Within DFT-r2SCAN, the Sc₂AgGa₂(010) surface [C2/m] (8.5 Å slab) is found to have a surface energy of 1.51 J/m².
The (11-20) surface of SrPtAl2 [R-3m] (8.6 Å film) was studied in PET-OMat-S (machine-learned potential), where its surface energy equals 1.01 J/m².
the AgPS(100) surface [Pnma] (17.7 Å slab) was studied in DFT (LDA) (remark: doubtful: it includes the strain energy of another functional's geometry), where its surface energy equals 0.39 J/m².
Within BLYP, the Sc₆PtCu₅(010) surface [Cmmm] (20.5 Å slab) (remark: doubtful: it includes the strain energy of another functional's geometry) is found to have a surface energy of 0.99 J/m².
the ScSbTe(100) surface [Pnma] (15.0 Å slab) was studied in PET-OMAD-S (machine-learned potential), where its surface energy equals 0.87 J/m².
the Mg₃Y₃PtPd₂(101̄0) surface [P6̄2m] (19.0 Å slab) was studied in DFT-HSE06 (remark: doubtful: it includes the strain energy of another functional's geometry), where its surface energy equals 1.17 J/m².
the tetragonal U₃Si(101) surface (7.3 Å slab) was studied in MACE-MPA-0 (machine-learned potential), where its surface energy equals 1.61 J/m².
Within MACE-MPA-0+D3(BJ) (machine-learned potential), the CuIrS₂(100) surface [C2/m] (11.7 Å slab) is found to have a surface energy of 1.30 J/m².